{"formula": "Cs2PdAuO4", "sg": "Amm2, orthorhombic", "case": "neutral interstitial palladium, relative to the pure elements, supercell of 32 atoms", "xc": "r²SCAN+SOC", "remark": "doubtful: it includes the strain energy of another functional's geometry", "E_form [eV]": 0.4}
{"formula": "CsAgTeCl6", "sg": "P312, trigonal", "case": "(11-20) facet, thickness t = 6.9 Å", "xc": "HISS", "remark": "doubtful: it includes the strain energy of another functional's geometry", "surface energy [J/m²]": 0.1}